Simulation summary

* bare W(110) slab, surface W atom (bonded to 10 W, and to Cl and Ti of the adsorbate; level with the adsorbate-free surface's top heavy atom; one of 4 alike) beside intact adsorbed TiCl4, coverage 0.88 per nm²: PBEsol ΔSCF on r2SCAN+rVV10 geometries (remark: its lab check passed, but had no case like this; at best metastable, as a reacted form is lower) W 4f7/2 core-level binding energy (CLBE, Fermi-level reference, aligned to one measured peak) 31.23 eV, EB(W 4f7/2) − EB(substrate W 4f7/2) -0.16 eV
* SnO₂ glass, reaction Sn-O + CH3OH → Sn-OCH3 + H-O of one molecule with one Sn-O bond, lowest found in a search over such bonds: r2SCAN+rVV10 (remark: this method missed its lab check on reaction energies; a learned potential made the glass; the search is unsure in glasses with a metal) reaction energy relative to the gas-phase molecule and the pristine glass (negative = exothermic) 0.19 eV
* amorphous phase of InGaZnO₄ (3 K/ps quench), defect-free, quenched sample 6: HSE06 ΔSCF on r2SCAN geometries (remark: such values missed their lab check; a learned potential made the glass) shift of the mean ΔBE (O 1s − In 3d) from its value in crystalline In₂O₃ 0.09 eV, avg. O 1s − Ga 2p BE separation shift (sample minus β-Ga₂O₃ crystal) -0.29 eV, shift of the mean ΔBE (O 1s − Zn 2p) from its value in crystalline ZnO -0.34 eV
* MoF₆ on Si-terminated tetragonal MoSi₂(112) with 6.5 preadsorbed Cl atoms per nm², 1.24 nm² cell: rev-vdW-DF2 (remark: this method missed its lab check on clean surfaces; the surface itself rearranges; the layer rearranges into a higher form than its reference, and a lower one may exist; a ligand has nearly left the adsorbed molecule; may include a further rebuilding of the surface) adsorption energy difference from the bare surface (positive if weaker) 1.49 eV
* gallium monoarsenide (GaAs), Feᵢ center, charge +1, spin 3/2, about C3v symmetry, nucleus: As with 4 Ga at 2.39 to 2.46 Å, 5.01 Å from the atom with the most spin: HSE06 (remark: the isotropic part lacks core polarization; in a test radical the isotropic part was over 25% off the all-electron value) isotropic part of the ⁷⁵As hyperfine interaction 5.38 MHz, ⁷⁵As anisotropic HFCC (A∥ − A_iso)/2 0.72 MHz
* platinum (Pt) (space group Fm3̄m), Au_Pt at the 1/2⟨110⟩ edge dislocation, Burgers vector 1/2⟨110⟩, line along ⟨112⟩, glide plane (111), one defect per 9.6 Å of line: r2SCAN on PBEsol geometries (remark: this method missed its lab check in other metals) binding energy to the dislocation (positive = attractive) 0.31 eV
* monoclinic HfO2 (space group P21/c), Sc on Hf's site next to Si on Hf's site, charge -1: r2SCAN Bader partial charge q on one oxygen atom lying 3.1 Å from the defect center -1.30 e, Bader partial charge q on one oxygen atom lying 3.3 Å from the defect center -1.36 e, Bader partial charge q on one oxygen atom lying 3.6 Å from the defect center -1.31 e, Bader partial charge q on one oxygen atom lying 3.7 Å from the defect center -1.35 e, Bader partial charge q on one hafnium atom lying 3.7 Å from the defect center 2.63 e, Bader partial charge q on one oxygen atom lying 3.9 Å from the defect center -1.29 e
* WF₆ on AlN(101̄0) with every surface Al bonded to one F and every surface N bonded to one H, coverage 1.08 per nm², intact: r2SCAN+rVV10 net charge of the adsorbed species by Bader partitioning -0.01 e, vacuum level shift upon adsorption -0.31 eV
* amorphous In-Ga-Zn oxide (In:Ga:Zn = 3:2:1), O atom (neighbours Ga at 1.95 Å (which has 4 O), Zn at 2.04 Å (4 O), In at 2.20 Å (5 O), In at 2.29 Å (7 O); 2.91 Å from the defect) at an O vacancy holding one H (charge -1; as H on metal; the missing O was bonded to 1 In, 1 Ga and 2 Zn; nearest metals Ga at 1.8 Å, Zn at 1.8 Å, In at 2.4 Å, Zn at 2.4 Å and Ga at 2.6 Å): r2SCAN (remark: not checked against measurements; a learned potential made the glass; it may ionize in a larger cell; metals trap two of the electrons, and in HSE06 such forms are almost never as stable as charge +1; without the cell's charged background, about 0.2 eV higher per unit of positive charge; with the core hole its sign may differ) initial-state contribution to the O 1s binding energy shift from the average over O atoms in the defect-free film 0.27 eV, defect-induced initial-state shift in the O 1s binding energy of the same atom 0.32 eV
* amorphous mixed oxide of indium, gallium and zinc in the atomic proportions 4:1:1, O atom (bonded to 4 In; 2.92 Å from the defect) at an O vacancy with one H 2.6 Å away (charge -1; as H on metal; the missing O was bonded to 3 In and 1 Zn; the metals nearest to the vacant site are Ga at 1.7 Å, In at 1.7 Å, In at 2.5 Å, In at 2.9 Å and Zn at 3.2 Å): HSE06 on r2SCAN geometries (remark: such values missed their lab check; a learned potential made the glass; metals trap two of the electrons, and in HSE06 such forms are almost never as stable as charge +1) ¹⁷O quadrupole coupling C_Q (eQV_zz/h) 1.95 MHz
* gaseous SbO2Cl, name: chlorodioxoantimony: G0W0@ωB97X-D3(BJ)//ωB97X-D3(BJ) (remark: not checked against measurements) binding energy of occupied level 2 counted down from the HOMO, degenerate levels counted once 12.0 eV, binding energy of occupied level 3 counted down from the HOMO, degenerate levels counted once 12.8 eV, binding energy of occupied level 4 counted down from the HOMO, degenerate levels counted once 13.9 eV, binding energy of occupied level 5 counted down from the HOMO, degenerate levels counted once 14.0 eV, binding energy of occupied level 6 counted down from the HOMO, degenerate levels counted once 14.7 eV, binding energy of occupied level 7 counted down from the HOMO, degenerate levels counted once 18.1 eV
* Au (space group Fm-3m), Be migration by the vacancy mechanism, on Au's site, paired with a vacancy of Au: RPBE on r2SCAN geometries (remark: the same calculation in r2SCAN missed its lab check on differences between solutes) Ea for diffusion, equilibrium cv 0.31 eV, Q at fixed vacancy concentration 0.03 eV
* an O vacancy with added 2 H near the interface of amorphous HfO2 on amorphous Al2O3, 0.1 Å into the amorphous Al2O3 from interface 1: HSE06 (remark: one site in one model; a nearby site is lower; a lower state of another sort isn't counted; this method missed its lab check) Fermi level above the amorphous HfO₂ VBM at which charge states +2 and 0 have equal formation energy 3.57 eV
* CH₃CHCHCH₂(a) → CH₂CHCHCH₂(a) + H(a) on the Ir(100) facet: harmonic transition-state theory on RPBE//rev-vdW-DF2 log10 of the forward rate constant in s⁻¹ at 200 °C 7.9, log10 of the forward rate constant in s⁻¹ at 300 °C 8.7, log10 of the forward rate constant in s⁻¹ at 400 °C 9.2, log10 kb (s⁻¹ per site, unit coverages) at 300 °C 4.4
* pristine (0001) facet of β-phase Si₃N₄, Al atom (bonded to O and 2 C, and to N of the surface) of intact adsorbed AlMe2(OiPr), coverage 0.67 per nm²: r2SCAN ΔSCF on r2SCAN+rVV10 geometries (remark: its lab check passed, but had no case like this; the surface is metastable, as it has a lower form; its calibration, in a metal, may not carry over; at best metastable, as a reacted form is lower) Al 2p3/2 binding energy (referenced to the vacuum level of the adsorbate-free surface, calibrated to one measured line) 80.86 eV
* gas-phase HF activation by W(CO)₅ through oxidative addition to yield WHF(CO)₅: ωB97M-V//ωB97X-D3(BJ) Eckart tunneling coefficient of the highest-lying transition state at 100 °C 2.9, Eckart tunneling coefficient of the highest-lying transition state at 200 °C 1.9, Eckart tunneling coefficient of the highest-lying transition state at 300 °C 1.5, Eckart tunneling coefficient of the highest-lying transition state at 400 °C 1.4
* Ru(acac)2(CO)2 adsorbed on Al-terminated RuAl(100), acac: acetylacetonate: r2SCAN+rVV10//rev-vdW-DF2 (remark: the same calculation in rev-vdW-DF2 missed its lab check on binding energies) ΔG of adsorption at 200 °C and a pressure of 10 Pa, harmonic adsorbate model -2.88 eV, ΔG of adsorption at 300 °C and a pressure of 10 Pa, harmonic adsorbate model -2.54 eV, ΔG of adsorption at 400 °C and a pressure of 10 Pa, harmonic adsorbate model -2.20 eV
* BiSbTe₃ (space group P2/m), Rh_Sb center, an ordered alloy: DD-RSH-CAM Rh–Te nearest-neighbour bond length for charge 0 2.69 angstrom, off-center distance of the Rh dopant, charge state 0 0.28 angstrom
* reaction Mo(HN(CH3)2)(N(CH3)2)3(NH2)* → Mo(N(CH3)2)3(NH2)* + HN(CH3)2* on Mo/N-terminated β-Mo2N(001): rev-vdW-DF2 (remark: this method missed its lab check; the barrier may be too low, as DFT didn't follow the whole path) activation energy (Ea) relative to the adsorbed reactant state 0.71 eV
* a free-standing (011) film of 6 cation layers cut from polar orthorhombic (Pca21) ZrO2, polar axis c, bare: r2SCAN+rVV10 (remark: not checked against measurements; it may have no barrier to the lower form; only metastable) average Bader charge per cation in cation layer 1 from the P+ surface 2.58 e, average Bader charge per cation in cation layer 2 from the P+ surface 2.65 e, average Bader charge per cation in cation layer 3 from the P+ surface 2.68 e, average Bader charge per cation in cation layer 4 from the P+ surface 2.68 e, average Bader charge per cation in cation layer 5 from the P+ surface 2.66 e, average Bader charge per cation in cation layer 6 from the P+ surface 2.62 e
* perovskite SrZrO3 with 1 Sr for Zr and 1 O vacancy in 8 formula units, lowest arrangement found, stress-free, space group P1, pseudocubic axes a ≤ b ≤ c, single domain at 0 K and fixed strain: LDA (remark: the same calculation in r2SCAN+rVV10 missed its lab check; the cell is polar, so this may be a frozen ferroelectric's response) average static permittivity ⟨εs⟩ 30.5, static relative permittivity along the a axis 29.1, static dielectric constant along b 32.5, static dielectric tensor component εcc 30.0
* Zn_ad on free-standing ML 2H-MoS₂: HSE06 (remark: not checked against measurements) ΔHf for q = 0 with hcp Zn as the reservoir 1.15 eV
* aqueous HF/H₃O⁺ etching of the Si-N bond of SiF₂-NH within the SiF₂NH(SiH₂NH) ring (cluster representing silicon nitride), 3 further explicit waters, etchant at 1 mol/L, its parts already together, associative path: B3LYP-D4/C-PCM (remark: this method missed its lab check; rough, as its top isn't a saddle; ωB97M-V's Si-N barriers are far below those from measured etch rates) increase in Gibbs energy at 25 °C across the pair of points setting the barrier in ωB97M-V 23.2 kJ mol⁻¹
* the aqueous cleavage of the Si-P bond of SiH2(OH)-PH2 (a cluster model of phosphorus-doped silicon) by water (helped by H3PO4), 3 further explicit waters, etchant at 1 mol/L, associative path: ωB97M-V/SMD//B3LYP-D4 (remark: this method missed its lab check; in ωB97M-V/SMD it lies below a neighboring minimum, so is no barrier from that side) Gibbs free energy of the third transition state (Si–P cleavage with 4 H transfers) relative to the separated reactants at 25 °C 31.5 kJ mol⁻¹
* zero-bias MIM junction of FE Hf₀.₅Zr₀.₅O₂(001) (Pca2_1) with Mo(110) on both sides, 8 cation planes thick, ordered alloy, bcc Mo strained to fit the film, abrupt single-domain model, polarization counted from cubic fluorite, with V in place of all the outermost cations and 1/2 O added for each outermost cation at its top interface, polarized toward the top interface: RPBE on r2SCAN+rVV10 geometries (remark: not checked against measurements; sensitive to spin) top-interface n-type SBH change from its stoichiometric value 0.76 eV
* gas-phase ion-pair formation e⁻ + Ir(NMe2)3 → Ir(NMe2)2⁻ + NMe2⁺ (rearranged) + e⁻: r2SCAN-D4//ωB97X-D3(BJ) (remark: not checked against measurements) thermodynamic threshold energy at 0 K 7.94 eV
* heavily beryllium-doped BP (F-43m, 2.7×10²¹ dopant atoms/cm³ on 6.25% of the boron sites), periodic array of neutral dopants, at the undoped r2SCAN lattice, no spin-orbit coupling: LAK on r2SCAN geometries (remark: not checked against measurements) ΔEV on doping (host-core aligned) 0.282 eV, retained spectral weight at the valence band maximum (VBM) 92 %, Be character of the VBM 4.8 %, shift of the conduction band minimum on doping, referenced to the host atomic cores 0.180 eV, CBM spectral weight 97 %, CBM weight on Be 1.7 %
* Hf₂Si₂O₅N₂ glass, reaction Hf-O + NH3 → Hf-NH2 + H-O of one molecule with one Hf-O bond, at one 2.03 Å bond picked as typical, with the attacked Hf bonded to 5 O and 1 N, and the leaving O to 1 Si and 2 Hf at angles of 84° and 131° to the bond: transition-state theory on r2SCAN+rVV10 (remark: not checked against measurements; a learned potential made the glass; other bonds change too; may be several orders of magnitude too high; the search is unsure in glasses with a metal; the attacked bond doesn't fully break; no tunnelling or back reaction) log10(r/s⁻¹) for the per-bond rate r at 25 °C and an equilibrium gas pressure of 1 bar -27.6
* C2H2 adsorbed on Al/Cu-terminated θ-CuAl2(101): optB88-vdW//rev-vdW-DF2 (remark: the same calculation in rev-vdW-DF2 missed its lab check on binding energies) ΔG of adsorption at 200 °C and a pressure of 10 Pa, harmonic adsorbate model -0.76 eV, ΔG of adsorption at 300 °C and a pressure of 10 Pa, harmonic adsorbate model -0.51 eV, ΔG of adsorption at 400 °C and a pressure of 10 Pa, harmonic adsorbate model -0.25 eV
* polar orthorhombic (Pca21) Hf0.5Zr0.5O2 with La on 12.5% of the cation sites, Ti on 6.25% of the cation sites and compensating vacancies on 3.12% of the O sites, stress-free, one quasi-random Hf13Zr13La4Ti2O62 cell: HSE06 (remark: not checked against measurements) unit-cell parameter a 5.291 angstrom, lattice parameter b 5.131 angstrom, cell length c 5.154 angstrom
* a parallel bilayer of MgCl2 on HfS2 midway between AbC AbC and AbC BcA stacking, sites lettered from the bottom, anions in capitals, strained to a common lattice: optB86b-vdW (remark: not checked against measurements) total energy relative to the AbC AbC-stacked bilayer 14.95 meV per unit cell, vertical distance between the nearest atomic planes of adjacent layers 3.177 angstrom, potential step ΔV (upper minus lower vacuum) 88.4 mV
* unpassivated TiN(100) surface, reaction TiCl3* → TiCl2* + Cl* (further dissociation; following TiCl4 → TiCl3* + Cl*; the grafted Ti is bonded to one N of the surface), 1.16 nm² cell: r2SCAN+rVV10 (remark: not checked against measurements) E_rxn 0.90 eV, reaction energy to the product at the most stable site found 0.71 eV